First-principles data

acid-assisted hydrolytic rupture of the Si–Br bond in Si(SiH₃)₃–Br (a cluster mimicking halogen-etched silicon) by the H₃O⁺ ion in aqueous media, microsolvated by 3 extra waters, 1 mol/L etchant, associative route / ωB97M-V/SMD//B3LYP-D4 (remark: this method missed its lab check; rough, as its top isn't a saddle; probably too high, as the hydronium must stay beside the bond) / Gibbs free energy barrier at 25 °C (largest rise from the reactants or any preceding minimum) 90.1 kJ/mol / base-10 logarithm of the per-bond Eyring rate in s⁻¹ at 25 °C and an etchant concentration of 1 mol L⁻¹ -3.0 / log10 of the dilute-limit bimolecular TST rate constant per bond in M⁻¹ s⁻¹ at 25 °C -3.0
aqueous cleavage of the Si-N bond of SiH-NH at a corner of the cage Si4(NH)6, whose other corners bear H (a cluster model of silicon nitride) by acid hydrolysis with H3O⁺, microsolvated by 3 extra waters, 1 mol/L etchant, associative route, not the most favorable path found / PBE0-D3(BJ)/SMD//B3LYP-D4 (remark: this method missed its lab check; rough, as a constrained structure stands in for a saddle; a structure keeps a stray imaginary mode; ωB97M-V's Si-N barriers are far below those from measured etch rates) / Gibbs free energy barrier at 25 °C (largest rise from the reactants or any preceding minimum) 13.7 kJ/mol
OH⁻-mediated Nb–O bond scission in the Nb₂O₅ model cluster NbO(OH)₂-ONbO(OH)₂ in water, hydrolysis reaction, 3 additional explicit waters, etchant concentration 1 mol/L / ωB97M-V/SMD//B3LYP-D4 (remark: this method missed its lab check; the metal has fewer neighbors than in many solids, so may react far more easily than its film; the metal may hold too few waters; ωB97M-V's barriers on metals are below measured ones; forms with a further bridge, which can be much lower, were left out) / Gibbs free energy barrier at 25 °C (largest rise from the reactants or any preceding minimum) 62.1 kJ/mol / base-10 logarithm of the per-bond Eyring rate in s⁻¹ at 25 °C and an etchant concentration of 1 mol L⁻¹ 1.9
the aqueous cleavage of the Ga-P bond of Ga(OH)2(H2O)-PH2 (a cluster model of GaP) by water, 2 further explicit waters, in pure water, hydrolysis / ωB97M-V/C-PCM//B3LYP-D4 (remark: this method missed its lab check; the metal has fewer neighbors than in many solids, so may react far more easily than its film; the metal may hold too few waters; ωB97M-V's barriers on metals are below measured ones) / Gibbs free energy barrier at 25 °C (largest rise from the reactants or any preceding minimum) 73.0 kJ/mol / log10 of the Eyring rate constant per bond (s⁻¹) in pure water at 25 °C 0.0
the aqueous cleavage of the Si-N bond of Si(OH)3-NHSiH3 (a cluster model of silicon nitride) by HF2⁻, 3 further explicit waters, etchant at 1 mol/L, an alternative to the lowest path found, associative path / PBE0-D3(BJ)/SMD//B3LYP-D4 (remark: this method missed its lab check; ωB97M-V's Si-N barriers are far below those from measured etch rates) / Gibbs free energy barrier at 25 °C (largest rise from the reactants or any preceding minimum) 65.8 kJ/mol
native-oxide Si-H bond rupture by NH₃ in aqueous media (Si(OSiH₃)₃-H cluster model of the oxide on silicon), microsolvated by 3 extra waters, 1 mol/L etchant, associative route / LC-ωPBE-D3(BJ)/SMD//B3LYP-D4 (remark: this method missed its lab check) / Gibbs free energy barrier at 25 °C (largest rise from the reactants or any preceding minimum) 128.8 kJ/mol / base-10 logarithm of the per-bond Eyring rate in s⁻¹ at 25 °C and an etchant concentration of 1 mol L⁻¹ -9.8
aqueous cleavage of the B-N bond of B(OH)2-NHB(NH2)2 (a cluster model of boron nitride) by HF2⁻, microsolvated by 3 extra waters, 1 mol/L etchant, associative route / PBE0-D3(BJ)/SMD//B3LYP-D4 (remark: this method missed its lab check) / Gibbs free energy barrier at 25 °C (largest rise from the reactants or any preceding minimum) 63.2 kJ/mol / base-10 logarithm of the per-bond Eyring rate in s⁻¹ at 25 °C and an etchant concentration of 1 mol L⁻¹ 1.7
the aqueous cleavage of the Si-H bond of SiH3-H by water, 3 further explicit waters, in pure water, direct path with no adduct / r2SCAN-D4/SMD//B3LYP-D4 (remark: this method missed its lab check) / Gibbs free energy barrier at 25 °C (largest rise from the reactants or any preceding minimum) 110.5 kJ/mol / log10 of the Eyring rate constant per bond (s⁻¹) in pure water at 25 °C -6.6
the aqueous cleavage of the Si-H bond of Si(BH3⁻)(SiH3)(OH)-H (a cluster model of silicon with boron) by HF2⁻, 3 further explicit waters, etchant at 1 mol/L, direct path with no adduct / ωB97M-V/SMD//B3LYP-D4 (remark: this method missed its lab check; continuum solvation is poor at so high a charge) / Gibbs free energy barrier at 25 °C (largest rise from the reactants or any preceding minimum) 95.9 kJ/mol / base-10 logarithm of the per-bond Eyring rate in s⁻¹ at 25 °C and an etchant concentration of 1 mol L⁻¹ -4.0 / log10 of the dilute-limit bimolecular TST rate constant per bond in M⁻¹ s⁻¹ at 25 °C -4.0
the aqueous cleavage of the Si-O bond of Si(CH3)2F-OSiH3 (a cluster model of a low-k organosilicate) by HF2⁻, 3 further explicit waters, etchant at 1 mol/L, associative path / LC-ωPBE-D3(BJ)/SMD//B3LYP-D4 (remark: this method missed its lab check) / Gibbs free energy barrier at 25 °C (largest rise from the reactants or any preceding minimum) 66.9 kJ/mol / base-10 logarithm of the per-bond Eyring rate in s⁻¹ at 25 °C and an etchant concentration of 1 mol L⁻¹ 1.1
aqueous oxidation of the Si-Si bond of SiH2(OH)-Si(SiH3)2GeH3 (a cluster model of SiGe) by peracetic acid, with 3 extra water molecules treated explicitly, 1 mol L⁻¹ etchant, oxidation via a multistep mechanism / LC-ωPBE-D3(BJ)/SMD//B3LYP-D4 (remark: this method missed its lab check) / Gibbs free energy barrier at 25 °C (largest rise from the reactants or any preceding minimum) 96.6 kJ/mol / base-10 logarithm of the per-bond Eyring rate in s⁻¹ at 25 °C and an etchant concentration of 1 mol L⁻¹ -4.1
Ge-Si bond oxidation in SiGe (modeled as a Ge(SiH₃)F₂-SiH₃ cluster) by peracetic acid (PAA) in aqueous solution, with 3 extra water molecules treated explicitly, 1 mol L⁻¹ etchant, oxidation via a multistep mechanism / r2SCAN-D4/SMD//B3LYP-D4 (remark: this method missed its lab check; ωB97M-V's barriers for Ge and SiGe are far above those from measured etch rates) / Gibbs free energy barrier at 25 °C (largest rise from the reactants or any preceding minimum) 61.3 kJ/mol / base-10 logarithm of the per-bond Eyring rate in s⁻¹ at 25 °C and an etchant concentration of 1 mol L⁻¹ 2.1